| Formula | Space group | Case | Method | Remark | Result |
|---|---|---|---|---|---|
| orthorhombic Si6Se | Cmcm, No. 63 | - | HSE06 | - | calculated least direct gap 0.63 eV; calculated band gap with spin-orbit coupling 0.62 eV |
| cubic Bi5La3O12 | I-43m, No. 217 | element: O, temperature: 1200, vacancies: 2 | PET-MAD corrected by r²SCAN+U, by classical dynamics | from a line fitted to a curved Arrhenius plot | activation energy of O's diffusion with 2% of its sites empty, in dynamics under a potential corrected by DFT 1.43 eV |